DFT results

compound, theory, remark, barrier to pass through the sheet from its deepest site [eV]
one Zr atom on free-standing graphene with a divacancy whose 4 rim atoms are replaced by N and O in turn, HSE06+rVV10 on r²SCAN+rVV10 geometries, not checked against measurements; assumes that the spin changes freely; leaving the opening costs more, 3.06
one Ir atom on a free-standing 1H-MoTe2 sheet with an O impurity on one Te site of the upper surface, r²SCAN+rVV10, not checked against measurements; may not be converged, 1.63
Au adatom on free-standing single-layer 1H-MoS2 with a 21.8° tilt boundary of 5- and 7-fold rings containing S-S bonds, HSE06+rVV10 on r²SCAN+rVV10 geometries, not checked against measurements, 1.14
"one rhodium atom on an unsupported, defect-free monolayer of 1H-MoTe2", r²SCAN+rVV10, not checked against measurements, 1.81
one N atom on unsupported pristine monolayer WS2 in the 1H phase, HSE06-D3(BJ) on r²SCAN+rVV10 geometries, "r2SCAN+rVV10 missed the one such barrier measured; bonds of the sheet break open; the atom probably desorbs more easily than it passes; a lower state that displaces an atom of the sheet isn't counted; partly strain, at r2SCAN+rVV10's lattice constant", 1.41
lone rhodium (Rh) atom on free-standing monolayer hexagonal BN with a single B vacancy whose 3 surrounding atoms are O-substituted, rev-vdW-DF2 on r²SCAN+rVV10 geometries, not checked against measurements, 1.61
one Ta atom on free-standing pristine monolayer GaSe, RPBE on r²SCAN+rVV10 geometries, "not checked against measurements; the highest hop lies on one face, not in the crossing; a lower state that displaces an atom of the sheet isn't counted", 3.17
one Mo atom on free-standing monolayer 1H-WSe2 with a vacancy of one W and three of its Se neighbours (cut from the upper face), RPBE on r²SCAN+rVV10 geometries, not checked against measurements; leaving the opening costs more, 1.44
Al adatom on suspended graphene containing a divacancy (DV), HSE06+rVV10 on r²SCAN+rVV10 geometries, not checked against measurements; leaving the opening costs more, 3.81
"one cobalt atom on an unsupported, defect-free monolayer of 1H-MoTe2", RPBE on r²SCAN+rVV10 geometries, not checked against measurements, 2.08
"one Sr atom on free-standing monolayer 1T-SnS2 with two S vacancies, one in each face and as close as they can be", r²SCAN+rVV10, not checked against measurements; may not be converged, 2.53
one lithium atom on free-standing monolayer 1H-MoS2 with one molybdenum vacancy, rev-vdW-DF2 on r²SCAN+rVV10 geometries, not checked against measurements; leaving the opening costs more, 0.66
"one Mo atom on free-standing monolayer 1T-TiS2 with two S vacancies, one in each face and as close as they can be", r²SCAN+rVV10, not checked against measurements; the empty opening is metastable; assumes that the spin changes freely; a lower state that displaces an atom of the sheet isn't counted, 1.39
Mo (single atom) / free-standing pristine 1L 1T-PtSe2, RPBE on r²SCAN+rVV10 geometries, not checked against measurements, 2.47
"one W atom on free-standing pristine monolayer 1H-WSe2, at 4% biaxial tension", r²SCAN+rVV10, not checked against measurements; the top is a crossing of two electronic states; assumes that the spin changes freely, 3.91
single gold adatom on suspended monolayer GaSe without defects, RPBE on r²SCAN+rVV10 geometries, not checked against measurements; may not be converged, 1.67
one vanadium atom on free-standing monolayer 1H-MoS2 with one molybdenum vacancy, rev-vdW-DF2 on r²SCAN+rVV10 geometries, not checked against measurements; leaving the opening costs more, 6.04
one V atom on free-standing pristine monolayer InSe, HSE06+rVV10 on r²SCAN+rVV10 geometries, "not checked against measurements; the highest hop lies on one face, not in the crossing", 1.36
Ti (single atom) / free-standing pristine 1L 1T-PtSe2, RPBE on r²SCAN+rVV10 geometries, not checked against measurements; may not be converged, 1.79
one Pt atom on a substrate-free 1T-SnS2 single layer with an isolated S vacancy in the upper atomic plane of S, RPBE on r²SCAN+rVV10 geometries, not checked against measurements, 2.23
Sn adatom on suspended graphene containing a divacancy (DV), HSE06+rVV10 on r²SCAN+rVV10 geometries, "not checked against measurements; the highest hop lies on one face, not in the crossing; leaving the opening costs more", 2.38
one Ir atom on free-standing pristine monolayer 1H-WSe2, rev-vdW-DF2 on r²SCAN+rVV10 geometries, not checked against measurements, 1.47
one tungsten atom on free-standing monolayer 1H-MoTe2 with one molybdenum vacancy, RPBE on r²SCAN+rVV10 geometries, not checked against measurements; leaving the opening costs more, 7.54
"free-standing defect-free H-phase WSe2 monolayer with one Co adatom, at 6% biaxial tensile strain", r²SCAN+rVV10, not checked against measurements; may not be converged; assumes that the spin changes freely, 1.24
one lithium atom on free-standing monolayer 1H-MoTe2 with one molybdenum vacancy, rev-vdW-DF2 on r²SCAN+rVV10 geometries, not checked against measurements; assumes that the spin changes freely; leaving the opening costs more, 1.09
one Rh atom on a free-standing 1H-TaS2 sheet with an O impurity on one S site of the upper surface, r²SCAN+rVV10 on rev-vdW-DF2 geometries, "not checked against measurements; noisy, as this method makes the sheet falsely magnetic", 3.46
"one zirconium atom on an unsupported, defect-free monolayer of 1H-MoTe2", r²SCAN+rVV10, not checked against measurements; the top is a crossing of two electronic states; assumes that the spin changes freely, 3.66
single copper adatom on suspended monolayer GaSe without defects, HSE06+rVV10 on r²SCAN+rVV10 geometries, not checked against measurements, 1.06
one Nb atom on free-standing monolayer 1T-PtS2 with one S vacancy in the upper face, RPBE on r²SCAN+rVV10 geometries, not checked against measurements; assumes that the spin changes freely; a lower state that displaces an atom of the sheet isn't counted, 1.77
"one tungsten atom on an unsupported, defect-free monolayer of 1H-WS2", HSE06+rVV10 on r²SCAN+rVV10 geometries, not checked against measurements; assumes that the spin changes freely; a lower state that displaces an atom of the sheet isn't counted, 2.52
one Cd atom on free-standing graphene with a trivacancy, HSE06+rVV10 on r²SCAN+rVV10 geometries, not checked against measurements; leaving the opening costs more, 0.36
one Re atom on free-standing graphene with a divacancy whose 4 rim atoms each carry one H, HSE06+rVV10 on r²SCAN+rVV10 geometries, "not checked against measurements; the highest hop lies on one face, not in the crossing; assumes that the spin changes freely; leaving the opening costs more; a lower state that displaces an atom of the sheet isn't counted", 2.17